Computed values

ilmenite-type lithium niobate (space group R$\bar{3}$), (0001) in-plane biaxial strain of +1% | DFT-r2SCAN | E(ε) − E(0): 2.255 meV per atom | average in-plane stress (tensile positive): 3.194 GPa
Cu2HgSnS4 (space group I-42m), +1.5% biaxial strain in the (001) plane | DFT-PBEsol | E(ε) − E(0): 2.057 meV per atom | average in-plane stress (tensile positive): 1.049 GPa
4H-silver, uniaxial [11$\bar{2}$0] strain of -1.2% | DFT-PBEsol (remark: doubtful) | E(ε) − E(0): 0.811 meV per atom
CuCsSe (space group Cmcm), uniaxial [100] strain of +1.2% | MACE-MPA-0+D3(BJ) (machine-learned potential) | E(ε) − E(0): 0.237 meV per atom | uniaxial stress σ (positive in tension): 0.179 GPa
rhombohedral CuScO$_{2}$, (11$\bar{2}$0) in-plane biaxial strain of +1.5% | optB88-vdW | E(ε) − E(0): 5.022 meV per atom | average in-plane stress (tensile positive): 4.596 GPa
HfSe$_{2}$ (hafnium diselenide) (space group R$\bar{3}$m), under biaxial strain of +3% in the (0001) plane, other dimensions fixed | SCAN+rVV10 | E(ε) − E(0): 19.93 meV per atom | average in-plane stress (tensile positive): 4.005 GPa
orthorhombic nickel germanide, (001) in-plane biaxial strain of -2% | DFT-HSE06 (remark: doubtful) | E(ε) − E(0): 9.573 meV per atom
TaBa$_{2}$RbO$_{5}$ (space group Immm), (010) in-plane biaxial strain of +0.8% | DFT-PBEsol | E(ε) − E(0): 1.427 meV per atom | average in-plane stress (tensile positive): 1.623 GPa